Computed values

At the HSE06 on r2SCAN geometries level, an O atom (bonded to 3 Ga at 1.87 to 1.95 Å) in amorphous Ga2O3 (defect-free, melt-quenched sample 7) (remark: such values missed their lab check; a learned potential made the glass) shows a quadrupole coupling C_Q of ¹⁷O of 5.54 MHz. According to LAK on r2SCAN geometries, an O atom (bonded to 3 In and 1 Zn; 2.82 Å from the defect) at interstitial H (charge -1; as H on metal; nearest metals In at 1.8 Å, In at 1.9 Å, In at 3.0 Å, In at 3.4 Å and Zn at 3.7 Å) in amorphous In-Zn-O with In:Zn = 2:1 (remark: such values missed their lab check; a learned potential made the glass; usually not the lowest form at this charge; includes a lasting rearrangement of the glass) has a quadrupole coupling C_Q of ¹⁷O of 2.27 MHz. At the LAK on r2SCAN geometries level, an O atom (bonded to 1 In and 3 Zn; 2.74 Å from the defect) at interstitial H (charge -1; as H on metal; nearest metals Zn at 1.6 Å, In at 1.8 Å, Zn at 2.4 Å, Zn at 2.9 Å and Zn at 3.1 Å) in amorphous In-Zn-O with In:Zn = 1:2 (remark: such values missed their lab check; a learned potential made the glass; usually not the lowest form at this charge) shows a quadrupole coupling C_Q of ¹⁷O of -1.00 MHz. At the LAK on r2SCAN geometries level, an O atom (bonded to 2 In and 1 Ga; 3.34 Å from the defect) at interstitial H (charge -1; as H on metal; nearest metals Zn at 1.7 Å, Ga at 1.7 Å, Zn at 2.6 Å, Ga at 3.2 Å and In at 3.3 Å) in amorphous In-Ga-Zn-O (In:Ga:Zn = 1:1:2) (remark: such values missed their lab check; a learned potential made the glass; usually not the lowest form at this charge; includes a lasting rearrangement of the glass) shows a quadrupole coupling C_Q of ¹⁷O of 4.41 MHz.